First-principles data

When Be in P6$_3$/mmc, no. 194 ([2$\bar{1}$$\bar{1}$0] tensile deformation with full transverse and shear relaxation) is calculated with r2SCAN, the interatomic distance for the most elongated Be–Be neighbor pair under 0% tensile strain is 2.263 angstrom, the interatomic distance for the most elongated Be–Be neighbor pair under 1% tensile strain is 2.286 angstrom, the interatomic distance for the most elongated Be–Be neighbor pair under 2.5% tensile strain is 2.320 angstrom, the interatomic distance for the most elongated Be–Be neighbor pair under 5% tensile strain is 2.376 angstrom, the interatomic distance for the most elongated Be–Be neighbor pair under 7.5% tensile strain is 2.433 angstrom and the interatomic distance for the most elongated Be–Be neighbor pair under 10% tensile strain is 2.489 angstrom.